Computed values

With r2SCAN, we obtain for Mg5NbIr6 [Immm] a d$_{NN}$(Nb–Ir) of 2.65 Å and a d$_{NN}$(Mg–Ir) of 2.67 Å.
With r²SCAN+rVV10, we obtain for Y3ScC2 [C2/m] a d$_{NN}$(Sc–C) of 2.30 Å and a d$_{NN}$(Y–C) of 2.43 Å.
Calculations on CuAg$_{2}$Br$_{2}$Cl [Cmc2$_{1}$] with r²SCAN+rVV10 yield a d$_{NN}$(Cu–Cl) of 2.28 Å, a d$_{NN}$(Cu–Br) of 2.54 Å and a d$_{NN}$(Ag–Cl) of 2.66 Å.
Calculations on MgY$_{2}$La [Immm] with r2SCAN yield a d$_{NN}$(Y–Mg) of 3.25 Å and a d$_{NN}$(La–Mg) of 3.46 Å.